Calculated properties

According to vdW-DF-cx, a 2D sheet of Al2 Cu1 S4 (#160) (1L) has a cleaving energy of 0.85 J/m2.
According to rev-vdW-DF2, a 2D sheet of Bi1 Sb1 Sn1 Te4 (#12) (2L) has a cleaving energy of 0.33 J/m2.
According to SevenNet-0+D3(BJ) (machine-learned potential), a sheet of Sb4Se3Te3 (Pm) (2 layers) has a cleaving energy of 0.49 J/m2.
At the LDA level, a 2D sheet of Bi2 Ge1 Te4 (#166) (1L) shows a cleaving energy of 0.28 J/m2.